Simulation summary

RPBE//rev-vdW-DF2 gives the reaction SiBr2I2* → SiBrI2* + Br* on Si-terminated HfSi(210) (axes b < c < a) (remark: not checked against measurements; an adsorbate has partly split) a reaction energy E_rxn, non-interacting separate adsorbates of -0.95 eV.
RPBE on r2SCAN geometries gives Mg_Zr substitutional defect in amorphous Cu50Zr50 (unweighted average over sites) (remark: not checked against measurements; a learned potential made the glass; only 1 site gave a value; sites were chosen for an easy hop of the host's atom) an impurity–vacancy binding energy with a neighboring V_Zr (positive values mean attraction) of -0.01 eV and a migration barrier into a neighboring Zr vacancy of 0.35 eV.
r2SCAN+rVV10 gives the band of the wag of CH2 bonded to C and N (mixed with the umbrella of CH3 bonded to C; one mode per cell) at the reacting site after the step Ge-H* + Hf(NEtMe)4 → Ge-NEtMe* + HfH(NEtMe)3 on 2×1-reconstructed (100) face of germanium with one hydrogen atom chemisorbed on every dimer atom (1.3 nm² surface cell) (remark: the product may have lower forms) a band position (harmonic approximation) of 1371 cm^-1.
ωB97M-V/C-PCM//B3LYP-D4 predicts that the aqueous reaction of HF with Si(OH)3–NHSiH3 (a molecular model of silicon nitride) to cleave the Si–N linkage (explicit solvation by 4 further H2O, 1 mol dm⁻³ etchant, by an associative mechanism) (remark: this method missed its lab check; the change with temperature is unreliable; ωB97M-V's Si-N barriers are far below those from measured etch rates) has a log10 of the reaction rate per bond in 1/s from the Eyring equation at 80 °C with 1 M etchant of 3.3.
DFT-r2SCAN gives an O atom (bonded to 3 In; to 4 In without the defect; 2.38 Å from the defect) at an O vacancy holding one H (charge -1; as H on metal; the missing O was bonded to 4 In; nearest metals In at 1.5 Å, In at 2.1 Å, In at 2.2 Å, In at 2.5 Å and Zn at 3.7 Å) in amorphous 5:1:6 indium-gallium-zinc oxide (remark: such values missed their lab check; a learned potential made the glass; it may ionize in a larger cell; metals trap two of the electrons, and in HSE06 such forms are almost never as stable as charge +1) an oxygen-17 quadrupolar coupling C_Q of 4.86 MHz and an electric-field-gradient (EFG) asymmetry η of 0.05.
harmonic transition-state theory on optB88-vdW//rev-vdW-DF2 predicts that Cl loss from adsorbed Al(CH3)2Cl to give Al(CH3)2* and Cl* on Al/Co-terminated CoAl(110) with 14.3 atoms/nm² of predeposited Al (supercell area of 0.91 nm²) (remark: the same calculation in rev-vdW-DF2 missed its lab check on clean surfaces' barriers; further bonds break past the saddle) has a log₁₀ of the surface reaction probability per collision from the gas phase at 300 °C of 0.0.
DFT-r2SCAN gives substitutional Ca on the Si site in 4H-silicon carbide (4H polytype, charge -2, on the Si site with 4 C at 1.88 to 1.89 Å, atom: C with 3 Si at 1.79 to 1.80 Å and 1 Ca at 2.24 Å, 2.2 Å from the defect) a net Bader charge on C in the ground state of -2.70 e and a Bader charge difference Δq of C (defective minus pristine crystal) of 0.03 e.
DFT-r2SCAN predicts that a pair made of substitutional Al on the Si site and a H interstitial defect in hafnium silicate in No. 141 (net charge 0 e) (remark: such values missed their lab check) has an O 1s XPS binding energy shift from the pristine host (initial-state approximation, one atom 0.9 Å away from the defect center) of 1.28 eV, an O 1s XPS binding energy shift from the pristine host (initial-state approximation, one atom 1.9 Å away from the defect center) of -0.74 eV, an O 1s XPS binding energy shift from the pristine host (initial-state approximation, one atom 2.1 Å away from the defect center) of -0.57 eV, an initial-state ΔE_B(O 1s), defective minus perfect crystal, for a single atom 2.6 Å from the defect centre (lower signed value of 2 site types there) of -0.71 eV, an initial-state chemical shift of the oxygen 1s binding energy, referenced to the perfect lattice, for the atom with the higher value of 2 distinct kinds lying 2.6 Å from the centre of the defect of 0.23 eV and an O 1s XPS binding energy shift from the pristine host (initial-state approximation, one atom 2.7 Å away from the defect center) of 0.09 eV.
RPBE//r2SCAN+rVV10 predicts that the reaction O-H* + (O)2HfCl2* → (O)3HfCl* + HCl (later ligand exchange; following O-H* + HfCl4 → O-HfCl3* + HCl and then O-H* + O-HfCl3* → (O)2HfCl2* + HCl; the grafted Hf is bonded to two O and one OH of the surface) on hydroxylated α-Al2O3(0001), with 15.3 bridging OH per nm² (1.37 nm² cell) (remark: not checked against measurements; may be largely strain) has a reaction energy including product desorption of 1.66 eV, a reaction energy with products still adsorbed of 1.55 eV and an E_des (product) of 0.11 eV.
binary-encounter-Bethe (BEB) theory on G0W0 levels//ωB97X-D3(BJ) gives gaseous CoS2 (name: cobalt disulfide) (remark: not checked against measurements; a ground state's spin is unsure) a total ionization cross section at an incident electron energy of 70 eV of 11.0 Å², a total ionization cross section at an incident electron energy of 100 eV of 10.6 Å², a total ionization cross section at an incident electron energy of 200 eV of 8.54 Å², a total ionization cross section at an incident electron energy of 500 eV of 5.21 Å² and a total ionization cross section at an incident electron energy of 1000 eV of 3.23 Å².
RPBE on r2SCAN+rVV10 geometries predicts that a shorted ZrO2-based FeCAP (Pca21 phase, (001) orientation) with CoSi2(001) electrodes terminated by cobalt (8 cation planes thick, fluorite-type CoSi2 strained to fit the film, abrupt single-domain model, polarization counted from cubic fluorite, polarized from bottom to top, with one O moved from the film's outermost layer into the electrode at the bottom interface, one per 53 Å², neutral cell) (remark: the same calculation in r2SCAN+rVV10 missed its lab check) has an E(O moved into electrode) − E(O on its original site) of 2.76 eV.
LAK on r2SCAN geometries predicts that an O atom (bonded to 1 In, 1 Ga and 1 Zn; 3.93 Å from the defect) at interstitial H (charge +1; as a hydroxyl; nearest metals Zn at 2.3 Å, Ga at 2.6 Å, Ga at 2.7 Å, In at 2.9 Å and Zn at 2.9 Å) in amorphous In-Ga-Zn oxide (In:Ga:Zn = 1:1:4) (remark: such values missed their lab check; a learned potential made the glass) has an oxygen-17 quadrupolar coupling C_Q of 4.60 MHz.